First-principles data

- Li2PSe4Tl (space group I-42m): r²SCAN+rVV10 bulk modulus B 30 GPa
- Ag4Ga3 (space group R-3): r2SCAN L* 90, color coordinate a* 1, b* value 1, CIELAB chroma 1
- AlAsBr6 (space group C2/m): r²SCAN+rVV10 electron effective mass m_n* (density of states) 2.0 m_e, effective density of states for electrons at room temperature 6.9e+19 per cm³, splitting between the lowest and second-lowest conduction bands 0.34 eV, effective mass (holes) 3.4 m_e, m_dh* 4.6 m_e, valence band effective density of states N_v at room temperature 2.5e+20 per cm³
- MnPd8Te2 (space group C2/m): r2SCAN stiffness coefficient c46 -8.2 GPa
- FrKN4 (space group I41/amd): r2SCAN Im ε_inter at ħω = 3 eV 0.37, Im ε_inter at ħω = 5 eV 0.20
- GaGe2Ni8 (space group C2/m): r2SCAN Im ε_inter at ħω = 0.5 eV 73, Im ε_inter at ħω = 0.75 eV 51, Im ε_inter at ħω = 1 eV 36, Im ε_inter at ħω = 1.25 eV 29, Im ε_inter at ħω = 1.5 eV 24, Im ε_inter at ħω = 2 eV 15
- Zr3FeIr2 (space group Cmmm), 193Ir Mössbauer spectrum: r2SCAN mean isomer shift δ with respect to metallic iridium 1.71 mm/s
- La2CoRuGe2 (space group P-4m2): r2SCAN number of 4d electrons per ruthenium atom in filled states 7.4, E_F-referenced center of mass of the occupied Ru 4d partial DOS -2.53 eV, number of 4s electrons per germanium atom in filled states 1.3, E_F-referenced center of mass of the occupied Ge 4s partial DOS -8.98 eV, number of 4p electrons per germanium atom in filled states 2.8, E_F-referenced center of mass of the occupied Ge 4p partial DOS -2.98 eV
- Al3Mg2Zn (space group Cm): r2SCAN hyperbolic bandwidth 0.00 eV, average interband contribution to Im(ε) in the 800–2500 nm range 33
- BeBrCl (space group Ima2): r²SCAN+rVV10 shortest Be–Cl distance 2.03 angstrom, shortest Be–Br distance 2.19 angstrom
- NiSnY (space group Pnma): r2SCAN real part of the dielectric function at 633 nm 1.6, imaginary part of the dielectric function at 633 nm 15
- Pt5CdP (space group P4/mmm): r2SCAN bulk resistivity times mean free path along the axis where the product is largest 15.6 ×10⁻¹⁶ Ω m²
- C16H17NO2 (space group P-1): r²SCAN+rVV10 effective mass of electrons 7.90 m_e
- Al2Au2Pd (space group Cmc21): r2SCAN Im ε_inter at ħω = 3 eV 11, Im ε_inter at ħω = 5 eV 5.3
- BaGeIrSr (space group R3m): r²SCAN+rVV10 450 nm reflectance 46 %, 550 nm reflectance 44 %, 633 nm reflectance 42 %, 650 nm reflectance 42 %
- KMgPO4 (space group P21/c): r2SCAN Bader partial charge averaged over K sites 0.88 e, Bader partial charge averaged over Mg sites 1.77 e, Bader partial charge averaged over P sites 3.88 e, Bader partial charge averaged over O sites -1.63 e